DFT results

crystal, symmetry, case, theory, remark, result
Ca3SnGe2Te6, P1, -, PBE0, doubtful: it includes the strain energy of another functional's geometry, ΔE_mix vs. Pm CaGeTe2 and Pm CaSnTe2 2.392 meV/atom
NiSnF6, R-3, at p = 5 GPa, PBEsol+DMFT, -, largest persistent d-electron local moment in the paramagnet 1.926 Bohr magnetons; largest instantaneous d-shell magnetic moment 1.945 Bohr magnetons
HfV2SiC4, P3m1, -, vdW-DF3-opt1, -, calculated E_gap 0.00 eV
W3Ag, Pm-3m, -, GGA-PBEsol, -, calculated E_gap 0.00 eV